crystal & symmetry & system & method & result \\
\hline
CoFeLa2O6 & P-1, No. 2 & +3% uniaxial strain along [100] & MACE-MPA-0 (machine-learned potential) & volume per atom 12.5 Å^3/atom \\
Sc2Se2Te & - & sheet & GGA-PBEsol & formation energy -1.47 eV/atom \\
Al8Co2Fe3 & I-43m, No. 217 & - & GGA-PBE & largest single-site spin moment (m_max) 1.780 μB \\
C2HfSi & P63mc, No. 186 & at 10 GPa & PET-OMAD-S (machine-learned potential) & volume per atom 12.4 Å^3/atom \\